Calculations on Al2GaInO6 (Pna21) with DD-r²SCANH with spin-orbit coupling yield an E_g^dir − E_g (DD-r2SCANH) of 0.01 eV.
With DD-r²SCANH with spin-orbit coupling, we obtain for O16P3VZn6 (P1) an E_g^dir − E_g (DD-r2SCANH) of 0.02 eV.